At the LDA+SOC level, AgAuIn2 in Fm-3m, No. 225 (remark: doubtful) shows an average Fermi velocity of 11.07 10⁵ m/s.

According to HSE06, AgMgCa in I4mm, No. 107 has an average Fermi velocity of 6.239 10⁵ m/s, an arithmetic mean of the Voigt and Reuss shear moduli of 20.62 GPa, an isotropic Young's modulus in the Voigt–Reuss–Hill (VRH) scheme of 52.02 GPa, an elastic stiffness coefficient c11 of 58.08 GPa, an elastic stiffness coefficient c12 of 28.79 GPa and an elastic stiffness coefficient c13 of 27.06 GPa.

According to HSE06, ZnCuHfSc in P4mm, No. 99 (remark: doubtful) has an average Fermi velocity of 3.944 10⁵ m/s.

At the LDA level, Al2InZr in P4/mmm, No. 123 (remark: doubtful) shows an average Fermi velocity of 6.179 10⁵ m/s.